Task: estimate the r²SCAN+rVV10 result for KNaSn2O3 [P213].
Answer: energy of formation -1.58 eV/atom

Q: What does PBEsol give for Zr8Ti4In4C6Bi3As [P-3m1]?
A: The energy of formation is -0.69 eV/atom.

Q: What does BEEF-vdW, on RPBE's structures give for the (001) surface of CoNiSi4 [P4/mmm] (slab: large)?
A: The adsorption energy of N by BEEF-vdW is -0.31 eV.

Task: estimate the r2SCAN result for TlDy15O23(O2) [P1].
Answer: energy above competing phases 25 meV/atom

Task: estimate the r2SCAN result for Ni2GaSb2(0001) [P-3m1] (non-spin-polarized).
Answer: work function 4.58 eV

Task: estimate the r2SCAN result for Rb2PdGeO4 [P-1].
Answer: energy of formation -1.46 eV/atom

Task: estimate the HSE06 result for titanium dioxide (TiO2) [I4/mmm].
Answer: calculated least direct gap 4.69 eV, density 2.55 g/cm³ and energy above competing phases 32 meV/atom
Experimentally, TiO2 (anatase, I41/amd) has a smallest direct gap of 3.5 eV. Experimentally, TiO2 (phase not stated) has a density of 4.23 g/cm³ (fully dense).

Q: What does r2SCAN give for BaTeS3 [Pnma]?
A: The volume is 29.1 Å³/atom.

Task: estimate the r2SCAN result for Bi4GeS8 [F-43m].
Answer: density 5.33 g/cm³, energy above competing phases 36 meV/atom and cohesive energy 3.20 eV/atom

Q: What does r2SCAN give for Zr3SiN [Cmcm]?
A: The net moment is 0.00 μB/atom.

Q: What does r2SCAN give for Mg21O20 [Pmmm]?
A: The density is 3.04 g/cm³, the cohesive energy is 5.04 eV/atom and the states at Fermi level is 0.052 per eV per atom.

Q: What does r2SCAN give for CsSm63 [Fm-3m]?
A: The density is 7.27 g/cm³ and the states at Fermi level is 1.27 per eV per atom.